{"formula": "V4Ni3", "sg": "P6/mmm, no. 191", "xc": "MACE-MPA-0 (machine-learned potential)", "ΔHf [eV per atom]": -0.15}
{"formula": "La2Co3RhPt6", "sg": "C2/m, no. 12", "xc": "DFT (r2SCAN)", "remark": "not the ground state", "ΔHf [eV per atom]": -0.62}
{"formula": "Pd2AuBi4", "sg": "R-3m, no. 166", "xc": "mBEEF", "remark": "doubtful: it includes the strain energy of another functional's geometry", "ΔHf [eV per atom]": -0.28}
{"formula": "Zn3TeS2", "sg": "Cmc21", "xc": "DFT (LDA)", "remark": "doubtful: it includes the strain energy of another functional's geometry", "ΔHf [eV per atom]": -0.62}
{"formula": "Cu4SiGeSe6", "sg": "Cm", "xc": "rSCAN", "remark": "doubtful: it includes the strain energy of another functional's geometry", "ΔHf [eV per atom]": -0.31}
{"formula": "Zr2TaNb2VN2", "sg": "I4mm, no. 107", "xc": "SevenNet-l3i5 (machine-learned potential)", "ΔHf [eV per atom]": -0.79}
{"formula": "BaAg4Sb2", "sg": "P42/mnm, no. 136", "xc": "r²SCAN+SOC", "ΔHf [eV per atom]": -0.37}
{"formula": "NbRh5In4", "sg": "P4/mmm, no. 123", "xc": "WC", "remark": "doubtful: it includes the strain energy of another functional's geometry", "ΔHf [eV per atom]": -0.38}
{"formula": "Y2Rh2Zn", "sg": "C2/c", "xc": "PET-OMat-S (machine-learned potential)", "ΔHf [eV per atom]": -0.75}
{"formula": "Ir2Sn3", "sg": "C2/c, no. 15", "xc": "DFT (PBEsol)", "ΔHf [eV per atom]": -0.22}
{"formula": "Na4In4AsP3", "sg": "P1, no. 1", "xc": "DFT (LDA)", "remark": "doubtful: it includes the strain energy of another functional's geometry", "ΔHf [eV per atom]": -0.31}
{"formula": "Ba5SrLa2In8", "sg": "I4/mmm, no. 139", "xc": "DFT (PBEsol)", "ΔHf [eV per atom]": -0.45}
{"formula": "BeSb2", "sg": "C2/c, no. 15", "xc": "r²SCAN+rVV10", "remark": "doubtful: it includes the strain energy of another functional's geometry", "ΔHf [eV per atom]": 0.02}
{"formula": "Ti2TaMo6", "sg": "C2/m, no. 12", "xc": "DFT (r2SCAN)", "ΔHf [eV per atom]": -0.08}
{"formula": "Ga2AlNP2", "sg": "P3m1, no. 156", "xc": "PET-OMAD-S (machine-learned potential)", "ΔHf [eV per atom]": -0.34}
{"formula": "Zr2TiVC4", "sg": "R3m, no. 160", "xc": "DFT (PBEsol)", "ΔHf [eV per atom]": -0.75}